DFT results

Within MS-B86bl, tetragonal TiPt<sub>2</sub> in I4/mmm (in the unit cell of HfPt<sub>2</sub>) is found to have a density of electronic states g(E) within roughly 0.2 eV on either side of the Fermi level of 0.850 states/eV per atom and an average v<sub>F</sub> of 2.699 10⁵ m/s.
Within DFT (r2SCAN), tetragonal TiAuIn<sub>2</sub> in P4/mmm (remark: without LO-TO splitting) is found to have a highest Γ-point phonon frequency of 225 1/cm.
Within hybrid DFT (HSE06), orthorhombic WVSiGe<sub>3</sub> in Amm2 is found to have a calculated electronic band gap of 0.00 eV.
Within DFT (r2SCAN), tetragonal SrCuN in P4<sub>2</sub>/mmc (in the unit cell of CaCuN) is found to have a mean nearest-neighbour (NN) spacing of 2.059 Å and a Sr-site bond length averaged over the 4 nearest neighbours of 2.498 Å.
rhombohedral CdZn<sub>4</sub>O<sub>2</sub>Te<sub>3</sub> in R3m was studied in hybrid DFT (HSE06), where its density of electronic states g(E) within roughly 0.2 eV on either side of the Fermi level equals 0.057 states/eV per atom.
rhombohedral CaBi<sub>2</sub>ZrO<sub>6</sub> in R3 (pressurized to 4.5 GPa) was studied in r2SCAN0, where its calculated minimum vertical band gap equals 5.378 eV.
rhombohedral InAl<sub>4</sub>AsSb<sub>4</sub> in R3m (+1.5% uniaxial deformation along [11-20]) was studied in DFT (r2SCAN), where its a-axis lattice constant equals 4.353 Å, its cell parameter along the c axis equals 53.23 Å, its ρ equals 4.433 g/cm^3, its mean nearest-neighbour (NN) spacing equals 2.629 Å, its shortest bond length from Sb to its first coordination sphere equals 2.656 Å and its maximum distance from Sb to its first-shell neighbors equals 2.820 Å.
orthorhombic Ta<sub>3</sub>NbRu<sub>6</sub> in Amm2 was studied in DFT (PBEsol), where its density of electronic states g(E) within roughly 0.4 eV on either side of the Fermi level equals 0.701 states/eV per atom, its modulus of rigidity (Hill average) equals 79.60 GPa, its Hill-averaged Young's modulus equals 216.3 GPa, its maximum phonon frequency at Γ (simulation cell) equals 247.1 1/cm, its Ta<sub>2</sub>Ru<sub>3</sub>–Nb<sub>2</sub>Ru<sub>3</sub> mixing energy (I4/mmm endmembers as reference) equals -0.063 meV/atom and its ν (Hill average) equals 0.359.
hexagonal Ta<sub>4</sub>Al<sub>3</sub> in P6/mmm was studied in DFT (PBEsol), where its phonon-limited basal-plane resistivity at 300 K equals 66.98 uOhm cm, its e-ph resistivity at 300 K (I ∥ c) equals 45.75 uOhm cm, its electron-phonon interaction constant lambda equals 0.882 and its mean free path l<sub>e</sub> of conduction electrons at 300 K equals 2.381 nm.
orthorhombic Ti<sub>4</sub>ZnPt in Cmmm was studied in SevenNet-l3i5 (machine-learned potential), where its atomic volume equals 16.1 Å3/atom.
Within MS-B86bl, WTa in Fd-3m is found to have an atomic volume of 16.6 Å3/atom.
Within DFT (r2SCAN), B4PAsSb2 in R3m (-1% uniaxial strain along [11-20]) (remark: without LO-TO splitting) is found to have a highest Γ-point phonon frequency of 762 1/cm.
monoclinic Mg<sub>2</sub>SbAs<sub>3</sub> in C2 was studied in SevenNet-0 (machine-learned potential), where its modulus of rigidity (Hill average) equals 9.93 GPa, its Hill-averaged Young's modulus equals 27.00 GPa, its maximum phonon frequency at Γ (simulation cell) equals 248.1 1/cm, its MgAs<sub>2</sub>–MgSb<sub>2</sub> mixing energy (I4122 endmembers as reference) equals -12.46 meV/atom, its ν (Hill average) equals 0.360 and its aggregate compressional wave velocity V<sub>P</sub> equals 3.305 km/s.
Within DFT (PBEsol), tetragonal Lu<sub>2</sub>PdAg in P4/mmm is found to have an a-axis lattice constant of 3.435 Å, a cell parameter along the c axis of 6.949 Å, a ρ of 11.43 g/cm^3 and a mean nearest-neighbour (NN) spacing of 2.966 Å.
Within DFT (PBEsol), hexagonal WC in P-6m2 (+2.25% shear strain between [0001] and [11-20]) is found to have a calculated electronic band gap of 0.00 eV. In experiments on unstrained WC (P-6m2), the band gap is 0 eV (a metal, no gap).
Within SevenNet-l3i5 (machine-learned potential), HfCuNiAl in F-43m is found to have an enthalpy of formation of -0.50 eV per atom.
rhombohedral Ti<sub>2</sub>Si<sub>5</sub>C<sub>7</sub> in R3m was studied in r2SCAN+SOC (remark: doubtful), where its hole effective mass (harmonic mean over directions) equals 0.952 m_e.
tetragonal Be<sub>2</sub>SnGeP<sub>4</sub> in I-4 ((001) biaxial strain, ε = -1%) was studied in hybrid DFT (HSE06), where its calculated electronic band gap equals 1.57 eV.
Within hybrid DFT (HSE06), Zr3Se2S in R32 is found to have a B<sub>0</sub> of 137 GPa.
Within r2SCAN+SOC, MoAuZn in P4mm is found to have a density of electronic states g(E) within roughly 0.2 eV on either side of the Fermi level of 0.580 states/eV per atom.
Within DFT (r2SCAN), CSi7 in Pm is found to have an atomic volume of 17.3 Å3/atom.
rhombohedral CaAl<sub>2</sub>B<sub>2</sub>O<sub>7</sub> in R32 was studied in DFT (PBEsol), where its electron effective mass equals 0.54 m_e.
cubic antiperovskite AuCa₃N (uniaxial strain ε = -1.2% along [001]) was studied in r2SCAN+SOC, where its density of electronic states g(E) within roughly 0.2 eV on either side of the Fermi level equals 0.400 states/eV per atom, its energy relative to the unstrained structure equals 1.108 meV/atom and its stress along the uniaxial loading direction (positive for tension) equals -1.351 GPa.
Within DFT (PBEsol), MgZnPbSnS4 in P2/m (-1.2% uniaxial strain along [010]) (remark: without LO-TO splitting) is found to have a highest Γ-point phonon frequency of 261 1/cm.
Within DFT (LDA), rhombohedral SrHgAsI in R-3m (remark: doubtful: it includes the strain energy of another functional's geometry) is found to have an enthalpy of formation of -1.04 eV per atom.
Within rev-vdW-DF2, Cd2Sc3InO8 in R-3m (-2.4% biaxial strain in the (0001) plane) is found to have a calculated electronic band gap of 2.49 eV.
hexagonal scandium monoselenide in P6<sub>3</sub>/mmc (in the unit cell of ScTe) was studied in OFR2, where its density of electronic states g(E) within roughly 0.2 eV on either side of the Fermi level equals 0.833 states/eV per atom and its average v<sub>F</sub> equals 2.966 10⁵ m/s.
Within hybrid DFT (HSE06), Co2FeAl in P4/mmm is found to have a frequency of the lowest Γ-point optical mode (negative values denote imaginary frequencies) of 188.0 1/cm.
trigonal ZrPt<sub>3</sub>S<sub>8</sub> in P-3m1 was studied in rev-vdW-DF2, where its enthalpy of formation equals -0.83 eV per atom.
AlGa in Cm was studied in DFT (PBEsol), where its atomic volume equals 22.0 Å3/atom.
Within DFT (PBEsol), Mn2Fe3 in Fmmm (at 6 GPa) is found to have a net magnetic moment μ of 1.54 μB per atom.
cubic zinc oxide in F-43m (-1.2% uniaxial deformation along [001]) was studied in PET-OMAD-S (machine-learned potential), where its energy relative to the unstrained structure equals 0.300 meV/atom and its stress along the uniaxial loading direction (positive for tension) equals -0.659 GPa.